DFT (PBEsol) run on CaLa2Si2S2 in R-3m finished: ρph(300 K) along the most conductive axis = 20.97 uOhm cm, ρ_max/ρ_min over crystal directions = 232.53, electron-phonon resistivity at 77 K in the Ziman approximation = 3.70 uOhm cm, temperature coefficient of the phonon-limited resistivity at room temperature = 0.400 % per K, electron mean free time in the Drude model at room temperature = 13.2 fs, PBEsol plasma energy = 3.43 eV
r2SCAN meta-GGA run on tetragonal In2Ag4ZrMg5 in #123, spin-orbit: if heavy finished: ρph(300 K) along the most conductive axis = 10.64 uOhm cm, ρ_max/ρ_min over crystal directions = 2.19, r2SCAN Ziman electron-phonon resistivity at 77 K, SOC-corrected where applicable = 2.48 uOhm cm, temperature coefficient of the phonon-limited resistivity at room temperature (r2SCAN, with any spin-orbit correction) = 0.352 % per K, τ_Drude (300 K, r2SCAN, SOC-corrected where applicable) = 14.7 fs, Drude plasma frequency from r2SCAN, SOC-corrected where applicable = 5.07 eV
DFT (PBEsol) run on MnCoRhSi in F-43m finished: ρph(300 K) along the most conductive axis = 13.11 uOhm cm, mean spin polarisation of the phonon-limited current = 100 %, unsigned mean current spin polarisation with phonon scattering alone = 100 %, maximum spin polarization of the phonon-limited current over all directions = 100 %
DFT (PBEsol) run on orthorhombic Co6Mn2TiSi3 in #71 finished: ρph(300 K) along the most conductive axis = 29.16 uOhm cm, mean spin polarisation of the phonon-limited current = 100 %, unsigned mean current spin polarisation with phonon scattering alone = 100 %, maximum spin polarization of the phonon-limited current over all directions = 100 %
r2SCAN meta-GGA run on TiVB4 in P6/mmm finished: ρph(300 K) along the most conductive axis = 10.25 uOhm cm, ρ_max/ρ_min over crystal directions = 1.38, phonon contribution to the resistivity at 77 K (Ziman formula, r2SCAN meta-GGA) = 0.41 uOhm cm, phonon-limited temperature coefficient of resistivity α (r2SCAN, 300 K) = 0.507 % per K, electron transport lifetime τtr at room temperature (Drude model, r2SCAN) = 20.4 fs, r2SCAN plasma frequency = 4.61 eV
r2SCAN meta-GGA run on rhombohedral Na4Cl in #166, spin-orbit: if heavy finished: ρph(300 K) along the most conductive axis = 7.35 uOhm cm, ρ_max/ρ_min over crystal directions = 35.96, r2SCAN Ziman electron-phonon resistivity at 77 K, SOC-corrected where applicable = 2.25 uOhm cm, temperature coefficient of the phonon-limited resistivity at room temperature (r2SCAN, with any spin-orbit correction) = 0.345 % per K, τ_Drude (300 K, r2SCAN, SOC-corrected where applicable) = 26.1 fs, Drude plasma frequency from r2SCAN, SOC-corrected where applicable = 4.16 eV
DFT (PBEsol) run on GdMnNiCu3 in Amm2 finished: ρph(300 K) along the most conductive axis = 16.09 uOhm cm, mean spin polarisation of the phonon-limited current = -40 %, unsigned mean current spin polarisation with phonon scattering alone = 40 %, maximum spin polarization of the phonon-limited current over all directions = 49 %
r2SCAN meta-GGA run on tetragonal ZrSi in #141 finished: ρph(300 K) along the most conductive axis = 15.98 uOhm cm, ρ_max/ρ_min over crystal directions = 1.21, phonon contribution to the resistivity at 77 K (Ziman formula, r2SCAN meta-GGA) = 1.63 uOhm cm, phonon-limited temperature coefficient of resistivity α (r2SCAN, 300 K) = 0.405 % per K, electron transport lifetime τtr at room temperature (Drude model, r2SCAN) = 25.4 fs, r2SCAN plasma frequency = 3.37 eV